DFT results

Calculations on PtCo6Fe in P4/mmm, No. 123 (+1.5% biaxial (110) strain at constant perpendicular cell length) with DFT-PBEsol yield an average nearest-neighbor distance ⟨dNN⟩ of 2.509 Å, a shortest bond length from Pt to its first coordination sphere of 2.518 Å and a maximum first-shell bond length around platinum of 2.582 Å.

Calculations on AlY4N5 in C2/m, No. 12 (in the unit cell of Sc4AlN5) with DFT-PBE yield an average nearest-neighbor distance ⟨dNN⟩ of 2.165 Å and a ⟨d⟩ from the Y site to its 6 NNs of 2.258 Å.

With rev-vdW-DF2, we obtain for MgGeTe3 in Pm, No. 6 (+2.4% biaxial (001) strain at constant perpendicular cell length) an average nearest-neighbor distance ⟨dNN⟩ of 2.831 Å, a shortest bond length from Te to its first coordination sphere of 2.782 Å and a maximum first-shell bond length around tellurium of 3.249 Å.

Calculations on SnCl4 in P2/c, No. 13 with PBE+D3(BJ) (remark: doubtful) yield an average nearest-neighbor distance ⟨dNN⟩ of 2.414 Å.

Calculations on ordered Sn0.5Ge0.5 in Pmma, No. 51 (sheared by +0.75% between the [100] and [010] axes) with DFT-PBE yield an average nearest-neighbor distance ⟨dNN⟩ of 2.636 Å, a shortest bond length from Sn to its first coordination sphere of 2.692 Å and a maximum first-shell bond length around tin of 2.825 Å.

Calculations on ordered MoSe0.5Te1.5 in Pm, No. 6 (+2% biaxial (001) strain at constant perpendicular cell length) with r2SCAN+D3(BJ) yield an average nearest-neighbor distance ⟨dNN⟩ of 2.681 Å, a shortest bond length from Mo to its first coordination sphere of 2.526 Å and a maximum first-shell bond length around molybdenum of 2.933 Å.

With DFT-PBE, we obtain for CuO in P42/mmc (+1.5% biaxial strain in the (001) plane, other dimensions held) an average nearest-neighbor distance ⟨dNN⟩ of 1.977 Å, a shortest bond length from Cu to its first coordination sphere of 1.977 Å and a maximum first-shell bond length around copper of 1.977 Å.

Calculations on TaBi2SbO10 in P4mm (on the lattice of TaNb2SbO10) with DFT-PBEsol yield an average nearest-neighbor distance ⟨dNN⟩ of 1.906 Å and a ⟨d⟩ from the Bi site to its 5 NNs of 1.971 Å.

With DFT-PBE, we obtain for HfCo3C2 in P6/mmm (on the lattice of HfCo3B2) an average nearest-neighbor distance ⟨dNN⟩ of 2.184 Å and a ⟨d⟩ from the C site to its 6 NNs of 2.066 Å.

With DFT-PBEsol, we obtain for a 2D slab of Lu2CNIBr an average nearest-neighbor distance ⟨dNN⟩ of 2.137 Å, a distance between the outermost atomic planes of 6.453 Å, a unit cell dimension a of 3.642 Å, a b-axis length of 7.081 Å and a mean distance between the Lu site and its first-shell neighbors of 2.404 Å.

With DFT-PBE, we obtain for cubic Ba2BiTaO6 in Fm-3m (+1.6% biaxial strain in the (001) plane, other dimensions held) an average nearest-neighbor distance ⟨dNN⟩ of 2.263 Å, a shortest bond length from Ta to its first coordination sphere of 2.003 Å and a maximum first-shell bond length around tantalum of 2.023 Å.

With DFT-PBE, we obtain for Zr3WSi4 in Pm, No. 6 (in the unit cell of WTi3Si4) an average nearest-neighbor distance ⟨dNN⟩ of 2.466 Å and a ⟨d⟩ from the Zr site to its 7 NNs of 2.627 Å.

Calculations on HfTi3O8 in Cmmm (+4.5% biaxial strain in the (010) plane, other dimensions held) with DFT-PBE yield an average nearest-neighbor distance ⟨dNN⟩ of 2.026 Å, a shortest bond length from Hf to its first coordination sphere of 2.100 Å and a maximum first-shell bond length around hafnium of 2.141 Å.

With DFT-PBEsol, we obtain for Li4PCl in R-3m, No. 166 (+2% biaxial (0001) strain at constant perpendicular cell length) an average nearest-neighbor distance ⟨dNN⟩ of 2.469 Å, a shortest bond length from P to its first coordination sphere of 2.352 Å and a maximum first-shell bond length around phosphorus of 2.508 Å.

Calculations on BeInAs in P63/mmc, No. 194 (in the unit cell of LiBeAs) with DFT-PBE yield an average nearest-neighbor distance ⟨dNN⟩ of 2.418 Å and a ⟨d⟩ from the In site to its 12 NNs of 2.893 Å.

Calculations on NbHfCaRbO6 in F-43m, No. 216 (in the unit cell of KCaHfNbO6) with DFT-PBEsol yield an average nearest-neighbor distance ⟨dNN⟩ of 2.158 Å and a ⟨d⟩ from the Rb site to its 12 NNs of 2.850 Å.

Calculations on HfBa2Te4 in I4/mmm, No. 139 (+2.4% biaxial (001) strain at constant perpendicular cell length) with DFT-PBEsol yield an average nearest-neighbor distance ⟨dNN⟩ of 2.991 Å, a shortest bond length from Te to its first coordination sphere of 2.811 Å and a maximum first-shell bond length around tellurium of 2.872 Å.

Calculations on AlGa2P3 in P3m1, No. 156 (in the unit cell of In2AlP3) with DFT-PBEsol yield an average nearest-neighbor distance ⟨dNN⟩ of 2.484 Å and a ⟨d⟩ from the Ga site to its 4 NNs of 2.487 Å.

Calculations on a sheet of AsSbSeTe2 (+1.5% biaxial strain in its plane) with DFT-PBE yield an average nearest-neighbor distance ⟨dNN⟩ of 2.918 Å, a distance between the outermost atomic planes of 6.773 Å, a shortest bond length from Sb to its first coordination sphere of 2.988 Å and a maximum first-shell bond length around antimony of 3.012 Å.

Calculations on H4NF-I (sheared by +6.75% between the [1-100] and [0001] axes) with DFT-PBE yield an average nearest-neighbor distance ⟨dNN⟩ of 1.151 Å, a shortest bond length from F to its first coordination sphere of 1.651 Å and a maximum first-shell bond length around fluorine of 1.686 Å.

With DFT-PBE, we obtain for TiNb2TaN4 in R3m, No. 160 (in the unit cell of TaNb2VN4) an average nearest-neighbor distance ⟨dNN⟩ of 2.164 Å and a ⟨d⟩ from the Ti site to its 6 NNs of 2.140 Å.

Calculations on GaLi2 in P-62m, No. 189 with DFT-PBEsol (remark: doubtful) yield an average nearest-neighbor distance ⟨dNN⟩ of 2.618 Å, a unit cell dimension a of 7.886 Å and a mean distance between the Li site and its first-shell neighbors of 2.844 Å.

With DFT-PBE, we obtain for WMoN2 in P-3m1 (+4.5% shear strain between [0001] and [1-100]) an average nearest-neighbor distance ⟨dNN⟩ of 2.149 Å, a shortest bond length from Mo to its first coordination sphere of 2.146 Å and a maximum first-shell bond length around molybdenum of 2.218 Å.

Calculations on a 2D slab of Sn4SSeTe2 (in the unit cell of Ge4SSeTe2) with rev-vdW-DF2 yield an average nearest-neighbor distance ⟨dNN⟩ of 2.788 Å, a distance between the outermost atomic planes of 9.262 Å and a mean distance between the Sn site and its first-shell neighbors of 2.843 Å.

Calculations on ordered Sn1.5Ge1.5N4 in R-3m, No. 166 (+2.25% biaxial (0001) strain at constant perpendicular cell length) with DFT-PBEsol yield an average nearest-neighbor distance ⟨dNN⟩ of 2.069 Å, a shortest bond length from Ge to its first coordination sphere of 2.047 Å and a maximum first-shell bond length around germanium of 2.093 Å.

With DFT-PBEsol, we obtain for AsTaO4 in Pmn21 (on the lattice of SbTaO4) an average nearest-neighbor distance ⟨dNN⟩ of 1.909 Å and a ⟨d⟩ from the As site to its 5 NNs of 2.125 Å.

Calculations on Al9NbTaTi in Fmm2, No. 42 (sheared by +4.5% between the [001] and [010] axes) with DFT-r2SCAN yield an average nearest-neighbor distance ⟨dNN⟩ of 2.693 Å, a shortest bond length from Ta to its first coordination sphere of 2.707 Å and a maximum first-shell bond length around tantalum of 2.924 Å.

With DFT (LDA), we obtain for Mg4Sb2Se in P4/mmm, No. 123 (in the unit cell of Mg4As2Se) an average nearest-neighbor distance ⟨dNN⟩ of 2.652 Å and a ⟨d⟩ from the Sb site to its 6 NNs of 2.675 Å.

Calculations on VZrSiGe in Pmm2, No. 25 (+2.4% biaxial (001) strain at constant perpendicular cell length) with DFT-PBEsol yield an average nearest-neighbor distance ⟨dNN⟩ of 2.682 Å and a maximum first-shell bond length around germanium of 2.891 Å.

Calculations on SnO in Pmn21, No. 31 (sheared by +1.5% between the [001] and [100] axes) with PBE+D3(BJ) yield an average nearest-neighbor distance ⟨dNN⟩ of 2.153 Å, a shortest bond length from O to its first coordination sphere of 2.153 Å and a maximum first-shell bond length around oxygen of 2.170 Å.

With DFT (LDA), we obtain for Pb3SiS8 in R-3m, No. 166 (+1.6% biaxial (0001) strain at constant perpendicular cell length) an average nearest-neighbor distance ⟨dNN⟩ of 2.462 Å, a shortest bond length from Pb to its first coordination sphere of 2.682 Å and a maximum first-shell bond length around lead of 2.687 Å.

Calculations on a 2D slab of SnSeTe (in the unit cell of WSeTe) with DFT-PBEsol yield an average nearest-neighbor distance ⟨dNN⟩ of 2.965 Å, a distance between the outermost atomic planes of 5.005 Å and a ⟨d⟩ from the Sn site to its 6 NNs of 3.070 Å.